Computed values

PBEsol ΔSCF on r²SCAN+rVV10 geometries gives a surface Ta atom (bonded to 3 N, and to 2 C and O of the adsorbate; level with the adsorbate-free surface's top heavy atom; one of 2 alike) beside reacted hexafluoroacetylacetone (enol) (split into C5HF6O2 (on Ta) and H (on Ta)) on bare θ-TaN(0001), ending in Ta (coverage 1.12 per nm²) (remark: its lab check passed, but had no case like this; the surface is metastable, as it has a lower form; its calibration, in a metal, may not carry over; other products may be lower) an EB(Ta 4f7/2) (EF = 0, calibrated to one experimental line) of 22.84 eV.